An O atom (bonded to 2 In and 2 Zn; 3.94 Å from the defect) at interstitial H (charge +1; as a hydroxyl; nearest metals Ga at 2.4 Å, Zn at 2.4 Å, Zn at 2.6 Å, Zn at 2.9 Å and Zn at 3.2 Å) in amorphous InGaZnO4 (cooled at 270 K/ps) was studied in HSE06 on r²SCAN geometries (remark: such values missed their lab check; a learned potential made the glass), where its quadrupole coupling C_Q of ¹⁷O equals 3.33 MHz.